DFT results

HSE predicts that Na2MgBr4 in Cmmm, no. 65 has a calculated minimum direct band gap of 5.41 eV and a calculated band gap including spin-orbit coupling of 5.27 eV.
r2SCAN+rVV10 predicts that paraelectric barium monoaluminate has an enthalpy of formation of -3.4 eV/atom. Measurements on BaAl2O4 (P63) find a formation enthalpy of -2326 kJ/mol.
HSE predicts that cobalt(II) orthosilicate (Co2SiO4) in Imma, no. 74 has a site magnetic moment (max.) of 2.63 Bohr magnetons, a net magnetization of 0.00 T and an energy of the lowest non-ferromagnetic order relative to the ferromagnetic state of -23 meV per magnetic atom. Experimentally, Co2SiO4 (olivine, Pnma) has an ordered moment of 3.86 μB (single crystal, for Co, 2.5 K, Co1 site (0,0,0), total moment, single-crystal neutron diffraction).
HSEsol predicts that Rb2SiTe4 in P2_1/c, no. 14 has a mean atomic volume of 39 Å3/atom.
r²SCAN gives Sr5Pt4 in Pnma, no. 62 a B0 of 41 GPa.
HSE gives ordered Mg0.8Cd0.2S in R3m, no. 160 a mean atomic volume of 23 Å3/atom.
r²SCAN predicts that ordered Ga0.5Al0.5Sb in R3m, no. 160 has a B0 of 55 GPa.
r²SCAN predicts that Mg2Cd3TeS4 in Cmc2_1, no. 36 has a calculated band gap of 2.1 eV.
r²SCAN gives Lu5Ni2Bi in I4/mcm an enthalpy of formation of -0.5 eV/atom.
r²SCAN predicts that a (110)-oriented YAl surface in Pm-3m, no. 221 has a surface energy σ of 1.1 J m-2.
r²SCAN predicts that Sc6As5Te in C2/m, no. 12 has a B0 of 88 GPa.
derived from the RPA on the spins' coupling (on r2SCAN+U's orbitals) predicts that Cu2Mg(PO4)2 in P-1, no. 2 has a RPA stabilization energy of the lowest antiferro- or ferrimagnetic order over FM of 4.7 meV per magnetic atom.
r²SCAN gives Cu2ZnSnSe2S2 in Fmm2, no. 42 an enthalpy of formation of -0.5 eV/atom.
r2SCAN+U predicts that Fe7Ti3O15 in Cc, no. 9 has an enthalpy of formation of -2.2 eV/atom.
r²SCAN predicts that NaCaAsO4 in Cmcm, no. 63 has a total magnetic moment per atom of 0.0 μ_B/atom.
r²SCAN gives ScHf2N in Cmmm a shear elastic modulus of 59 GPa and an E of 153 GPa.
r²SCAN gives Ag2SiS3 in Cmc2_1, no. 36 a mean atomic volume of 21 Å3/atom.
r2SCAN+rVV10 gives K4P2O6·4H2O in Cc, no. 9 a total magnetic moment per atom of 0.0 μ_B/atom.
r²SCAN gives ordered Mg0.25Zn0.75Se in I-42m, no. 121 a shear elastic modulus of 26 GPa and an E of 68 GPa.
r2SCAN+U predicts that NiVF6 in R-3, no. 148 has a site magnetic moment (max.) of 1.75 Bohr magnetons, a net magnetization of 0.00 T and an energy of the lowest non-ferromagnetic order relative to the ferromagnetic state of -8 meV per magnetic atom.
HSE gives Ca2V3O8 in C2/m (remark: the magnetic order is undecided) a total magnetic moment per atom of 0.2 μ_B/atom.
r2SCAN, at 300 K with vibrations predicts that Y2GeP in Cmcm, no. 63 has an equilibrium volume at 300 K (r2SCAN + phonons) of 23.22 Å3/atom.
r²SCAN gives Ba2LaRuO6 in C2/m, no. 12 a total magnetic moment per atom of 0.0 μ_B/atom.
r²SCAN predicts that Mo3Ni3C in Fd-3m (remark: the magnetic order is undecided) has a total magnetic moment per atom of 0.1 μ_B/atom.